Computed values

When NiWO4 (space group P2/c) is calculated with r2SCAN+U, the magnetic moment is 0.00 μ_B/atom.

We ran r2SCAN+U on LiNiFeO3 (lithium nickel iron oxide) (space group Imm2) and found that its cell volume per atom is 9.0 Å³/atom.

When TlBiCdTe3 (thallium bismuth cadmium telluride) (space group R3m) is calculated with HSE06, the Heyd–Scuseria–Ernzerhof (HSE06) bulk modulus B is 31 GPa, the G_HSE06 is 13 GPa and the elastic modulus E at the HSE06 level is 35 GPa.

When Li2BaGeS4 (space group I-42m) is calculated with r2SCAN, the cell volume per atom is 22.6 Å³/atom.

We ran HSE06 on Li2TiN2 (lithium titanium nitride) (space group C2/c) and found that its formation energy from the elements is -1.15 eV per atom.

We ran r2SCAN+rVV10 on Cs3AgTe (cesium silver telluride) (space group P3m1) and found that its cell volume per atom is 52.9 Å³/atom.

When TiO(IO3)2 (space group Cmc21) is calculated with r2SCAN+rVV10, the formation energy from the elements is -1.22 eV per atom.

When K2Fe5O8 (potassium iron oxide) (space group P-3) is calculated with r2SCAN+U, the cell volume per atom is 16.3 Å³/atom.

When Ba4PI4F (space group I222) is calculated with HSE06, on r2SCAN+rVV10's cells, the pressure coefficient dE_g/dp of the HSE06 bandgap is -172 meV per GPa and the volume deformation potential a_V of the HSE06 gap is 3.67 eV.

When LiFeO2 (lithium iron oxide) (space group I-42d) is calculated with HSE06, the cell volume per atom is 11.0 Å³/atom.

We ran r2SCAN on Sc3Zr3N2S4 (space group R3m) and found that its incompressibility is 147 GPa.

When SrCuN (strontium copper nitride) (space group P42/mmc) is calculated with r2SCAN, the formation energy from the elements is -0.53 eV per atom.

When Rb2UHfSe6 (rubidium uranium hafnium selenide) (space group Fm-3m) is calculated with r2SCAN+rVV10, the D_calc is 5.85 g/cm^3, the energy relative to competing phases is 74 meV/atom, the cohesive energy per atom is 4.43 eV per atom and the N(E_F) is 0.36 per eV per atom.

When the Ac-Ag-Cd compound Ac2AgCd (space group Fm-3m) is calculated with r2SCAN, the computed E_g is 0.00 eV.

We ran r2SCAN on Sc6Co2In (space group Immm) and found that its computed E_g is 0.00 eV.

We ran HSE06 on Rb2OsF6 (rubidium osmium fluoride) (space group P-3m1) and found that its computed smallest direct band-gap energy E_g,dir is 2.33 eV.